Calculated properties

compound	system	functional	remark	result
InGaZnO₄ (amorphous)	Ga atom (bonded to 4 O; 3.93 Å from the defect) at an O vacancy holding one H (charge -1; as H on metal; the missing O was bonded to 1 In and 2 Zn; nearest metals Zn at 1.9 Å, In at 2.2 Å, Zn at 2.4 Å, Ga at 3.0 Å and Zn at 3.5 Å)	HSE06 on r2SCAN geometries	such values missed their lab check; a learned potential made the glass; metals trap two of the electrons, and in HSE06 such forms are almost never as stable as charge +1; the sign means little, as η is near 1	C_Q (e²qQ/h) of ⁷¹Ga -7.3 MHz
non-crystalline In–Ga–Zn oxide with [In]:[Ga]:[Zn] = 5:1:3	Ga atom (bonded to 4 O at 1.83 to 1.87 Å), defect-free, quenched sample 1	r2SCAN with semicore states	such values missed their lab check; a learned potential made the glass	C_Q (e²qQ/h) of ⁷¹Ga 18.7 MHz
Ga₂O₃ (amorphous)	Ga atom (bonded to 4 O; 2.46 Å from the defect) at interstitial H (charge +1; as a hydroxyl; nearest metals Ga at 2.4 Å, Ga at 2.5 Å, Ga at 2.8 Å, Ga at 3.3 Å and Ga at 3.3 Å)	LAK on r2SCAN geometries	such values missed their lab check; a learned potential made the glass; includes a lasting rearrangement of the glass	C_Q (e²qQ/h) of ⁷¹Ga -27.6 MHz
amorphous InGaO_x (In/Ga = 1/1)	Ga atom (bonded to 5 O at 1.80 to 2.21 Å), defect-free, quenched sample 4	r2SCAN	such values missed their lab check; a learned potential made the glass	C_Q (e²qQ/h) of ⁷¹Ga 26.9 MHz; quadrupole asymmetry parameter η 0.42
non-crystalline In–Ga–Zn oxide with [In]:[Ga]:[Zn] = 3:1:2	Ga atom (bonded to 5 O; to 4 O without the defect; 3.38 Å from the defect) at interstitial H (charge -1; as H on metal; nearest metals Zn at 1.7 Å, In at 1.9 Å, Ga at 2.4 Å, Zn at 3.2 Å and In at 3.3 Å)	HSE06 on r2SCAN geometries	such values missed their lab check; a learned potential made the glass; usually not the lowest form at this charge	C_Q (e²qQ/h) of ⁷¹Ga 15.5 MHz
non-crystalline In–Ga–Zn oxide with [In]:[Ga]:[Zn] = 1:1:2	Ga atom (bonded to 5 O at 1.93 to 1.99 Å), defect-free, quenched sample 6	HSE06 on r2SCAN geometries	such values missed their lab check; a learned potential made the glass	C_Q (e²qQ/h) of ⁷¹Ga 11.6 MHz
amorphous GaZnO_x (Ga/Zn = 5/1)	Ga atom (bonded to 4 O; 3.23 Å from the defect) at an O vacancy (charge 0; the missing O was bonded to 2 Ga and 2 Zn; nearest metals Zn at 1.6 Å, Ga at 1.6 Å, Zn at 2.2 Å, Ga at 2.3 Å and Ga at 3.2 Å)	r2SCAN	such values missed their lab check; a learned potential made the glass	C_Q (e²qQ/h) of ⁷¹Ga 11.1 MHz; quadrupole asymmetry parameter η 0.33
amorphous In-Ga-Zn oxide (In:Ga:Zn = 1:3:6)	Ga atom (bonded to 5 O; 3.85 Å from the defect) at interstitial H (charge +1; as a hydroxyl; nearest metals Zn at 2.4 Å, Zn at 2.5 Å, Zn at 2.5 Å, Zn at 2.6 Å and Ga at 2.8 Å)	r2SCAN	such values missed their lab check; a learned potential made the glass; the sign means little, as η is near 1	C_Q (e²qQ/h) of ⁷¹Ga -18.5 MHz; quadrupole asymmetry parameter η 0.99
amorphous InGaO_x (In/Ga = 3/1)	Ga atom (bonded to 4 O; 3.11 Å from the defect) at an O vacancy (charge 0; the missing O was bonded to 3 In and 1 Ga; nearest metals In at 1.9 Å, In at 2.2 Å, In at 2.5 Å, Ga at 3.1 Å and Ga at 3.5 Å)	r2SCAN	such values missed their lab check; a learned potential made the glass; it may ionize in a larger cell; includes a lasting rearrangement of the glass	C_Q (e²qQ/h) of ⁷¹Ga 16.1 MHz; quadrupole asymmetry parameter η 0.80